Computed values

formula	symmetry	case	theory	remark	result
gaseous SnH2Me	-	name: dihydrido(methyl)tin	G0W0@ωB97X-D3(BJ)//ωB97X-D3(BJ)	not checked against measurements	negative of the energy of occupied level 1 relative to vacuum, counted from the highest, degenerate levels grouped 8.1 eV; negative of the energy of occupied level 2 relative to vacuum, counted from the highest, degenerate levels grouped 10.7 eV; negative of the energy of occupied level 3 relative to vacuum, counted from the highest, degenerate levels grouped 11.0 eV; negative of the energy of occupied level 4 relative to vacuum, counted from the highest, degenerate levels grouped 11.3 eV; negative of the energy of occupied level 5 relative to vacuum, counted from the highest, degenerate levels grouped 11.6 eV; negative of the energy of occupied level 6 relative to vacuum, counted from the highest, degenerate levels grouped 14.4 eV
Si$_{0.5}$Ge$_{0.5}$(100)-2×1 with one H saturating the dangling bond of each dimer atom	-	etch step H(g) → H (on the site's neighbour Si), with none of the surface's bonds parted (the first reaction of H• near the Ge-Si back bond of (*Ge)(*Si)GeH2; once the site has reacted with 1 H2), near the site: one Si that starts bonded to Si at 2.35, Si at 2.37, Si at 2.38 and Ge at 2.39 Å, 1.22 nm² cell	RPBE//r2SCAN+rVV10	not checked against measurements; one random arrangement of the alloy	reaction energy ΔE$_r$ (product relative to isolated reactants) -0.64 eV
gas-phase protolysis Ni(dmap)2 + N2H4 → Ni(NH2NH)(dmap) + Hdmap	-	Hdmap: 1-dimethylamino-2-propanol, dmap: 1-dimethylamino-2-propoxide	transition-state theory with Eckart tunneling on ωB97M-V//ωB97X-D3(BJ)	this method missed its lab check on rates; spin-contaminated; part of the path wasn't followed, so the barrier may be higher	base-10 logarithm of the limiting high-pressure rate constant k$_∞$ in cm³ molecule⁻¹ s⁻¹ at 100 °C -23.4; base-10 logarithm of the limiting high-pressure rate constant k$_∞$ in cm³ molecule⁻¹ s⁻¹ at 200 °C -21.4; base-10 logarithm of the limiting high-pressure rate constant k$_∞$ in cm³ molecule⁻¹ s⁻¹ at 300 °C -20.2; base-10 logarithm of the limiting high-pressure rate constant k$_∞$ in cm³ molecule⁻¹ s⁻¹ at 400 °C -19.2
zinc-blende InAs	F-43m	interstitial B, charge +1, no free-carrier scattering, 1e20 defects/cm³	HSE06 (partly with r2SCAN force constants) + T-matrix and Boltzmann transport	the same calculation in r2SCAN missed its lab check on dopants that give free carriers; the defect's scattering is probably a little low; from a small supercell, whose images affect the defect strongly	phonon thermal conductivity k$_{ph}$ at 300 K for a Casimir length of 20 nm 2.60 W/mK; phonon thermal conductivity k$_{ph}$ at 300 K for a Casimir length of 100 nm 4.57 W/mK; phonon thermal conductivity k$_{ph}$ at 300 K for a Casimir length of 1000 nm 7.49 W/mK
ferroelectric orthorhombic hafnium dioxide	-	C–C complex (C$_\text{O}$–C$_\text{O}$), charge state -2, on 3-fold and 4-fold coordinated O sites, C1 symmetry	RPBE at r2SCAN's lattice	-	C-C bond distance at the defect site 1.533 angstrom
amorphous InZnO_x (In/Zn = 1/2)	-	hydroxyl's O at interstitial H (charge -1; with two electrons trapped on metals)	r2SCAN ΔSCF	a learned potential made the glass; without the cell's charged background, about 0.2 eV higher per unit of positive charge; most sites may ionize in a larger cell; most sites include a lasting rearrangement of the glass; most sites are probably less stable than at charge +1	mean shift in O 1s core-electron binding energy (ΔCEBE) across the 3 sites whose first coordination shell is 2 Zn, measured from the O average in the defect-free film 0.87 eV; mean shift in O 1s core-electron binding energy (ΔCEBE) across the 7 sites whose first coordination shell is 3 Zn, measured from the O average in the defect-free film 1.67 eV
Al on Zr's site near the interface of amorphous ZrO2 on amorphous Al2O3	-	4.7 Å into the amorphous ZrO2 from interface 1, at a site bonded to 6 O	HSE06	one site in one model	total spin magnetization in charge state 0 1 μB; shortest bond length of the Al atom, to O, charge state 0 1.834 angstrom; IAO charge on the aluminum atom (q = 0) 1.20 e; largest Hirshfeld atomic magnetic moment, on O, in charge state 0 0.61 μB
hydroxylated (0001) surface of α-quartz SiO$_2$ with 9.7 geminal Si-OH groups per nm²	-	etch step (*O)2SiF(OH) + HF(g) + H2O(g) → (*O)2SiF2 + H2O(g) + H2O(g) (HF replacing OH, with H2O as the proton's relay), A$_{cell}$ = 1.44 nm²	r2SCAN+rVV10	-	Δμ$_⊥$ per cell (outward positive, post-step minus pre-step surface, any gas product gone) 0.00 e Å
amorphous-phase ZrSiO$_4$	-	one Kr atom, site of lowest insertion energy in one supercell, nearest atom of the unperturbed glass 1.82 Å from its center, tightest contact Kr–O 2.80 Å, thermal motion neglected	r2SCAN+rVV10	a learned potential made the glass; bonds of the glass change	highest harmonic frequency of the guest (host atoms fixed) 130 cm-1; 2nd highest harmonic frequency from the guest-only partial Hessian 70 cm-1; harmonic vibrational frequency of the guest's 3rd highest mode with the glass atoms frozen 50 cm-1
europium-doped HfO$_2$ in the polar Pca2_1 phase, Eu on 6.25% of cation sites with compensating V_O on 1.56% of O sites	-	cell relaxed to zero stress, single Hf$_{30}$Eu$_2$O$_{63}$ SQS, all units switched together via the tetragonal structure	LDA	the same calculation in r2SCAN+rVV10 missed its lab check; the tetragonal structure is distorted; real films switch at far lower fields	forward intrinsic coercive field (maximum-slope estimate from the switching path) 15.3 MV/cm; E$_c$ (intrinsic, max. path slope, backward) 11.1 MV/cm
amorphous GaZnO_x (Ga/Zn = 2/1)	-	O atom (bonded to 3 Ga and 1 Zn at 1.85 to 2.40 Å), pristine, quenched model 3	HSE06 on r2SCAN geometries	such values missed their lab check; a learned potential made the glass	NQCC C_Q for ¹⁷O 3.73 MHz
α-Al2O3	R-3c	Bi dopant on an Al site, charge +1, spin 1/2, about C3 symmetry, nucleus: O with 3 Al at 1.87 to 2.01 Å and 1 Bi at 2.22 Å, 2.22 Å from the atom with the most spin, mean of 3 alike	r2SCAN on HSE06 geometries	in a test radical the isotropic part was over 25% off the all-electron value	a$_{iso}$(¹⁷O) -21.5 MHz; ¹⁷O anisotropic hfi parameter (A∥ − a)/2 -10.6 MHz
tungsten monocarbide	P-6m2	Cr hopping between interstitial positions	optB86b-vdW on r2SCAN geometries	not checked against measurements	activation energy for migration within the (001) plane 2.64 eV; upper bound on the migration barrier for three-dimensional diffusion 3.61 eV; dissolution energy of Cr at the rate-limiting saddle point (reference: bulk chromium) 10.18 eV
Si(OH)$_3$–OSi(OSiH$_3$)$_3$ + H$_3$O⁺(aq) (Si–O acid hydrolysis, SiO$_2$ cluster model)	-	1 M etchant, 3 more waters treated explicitly, associative channel	PBE0-D3(BJ)/SMD//B3LYP-D4	this method missed its lab check; probably too high, as the hydronium must stay beside the bond	effective activation Gibbs energy at 25 °C (maximum rise above the lowest preceding minimum, reactants included) 88.3 kJ/mol; log10 of the Eyring rate constant per bond (s⁻¹) at 25 °C and 1 M etchant -2.7
H$_2$PO$_4$⁻-assisted Si–O hydrolysis step in the aqueous etching of SiO$_2$ (modeled by the Si(OSiH$_3$)$_3$-OH cluster)	-	1 M etchant, 3 more waters treated explicitly, associative channel	ωB97M-V/SMD//B3LYP-D4	this method missed its lab check	electronic energy of INT3 (adduct) relative to the separated reactants -25.8 kJ/mol; E$_{el}$(TS4, Si–O cleavage) − E$_{el}$(separated reactants) -17.4 kJ/mol; ΔE$_{el}$(separated reactants → product complex) -40.0 kJ/mol
Si	Fd-3m	interstitial Zr at the Lomer edge dislocation, Burgers vector 1/2⟨110⟩, line along ⟨110⟩, glide plane (001), core structure: 5/7 ring, one defect per 15.4 Å of line	r2SCAN	the crystal between the cell's cores is strongly sheared	nearest-neighbor distance of Zr in bulk, q = +1 2.52 angstrom; Löwdin partial charge of Zr in the bulk for the +1 charge state 0.15 e; Hirshfeld magnetic moment of Zr in the bulk in charge state +1 0.88 μB